First-principles data

With hybrid DFT (HSE06), we obtain for Sn on Ga's site with added H near the interface of amorphous HfO2 on amorphous InGa3Zn2O8 (1.4 Å into the amorphous InGa3Zn2O8 from interface 1) (remark: one site in one model; includes a wider rearrangement of the stack; the passivant doesn't stay bonded at the defect; binding against interstitial H probably comes from the glass's unlike sites, not an attraction; not checked against measurements) an E_bind (> 0 if bound) relative to interstitial H 4.9 Å into amorphous InGa3Zn2O8, EF at mid-gap (a-InGa3Zn2O8) of 0.40 eV.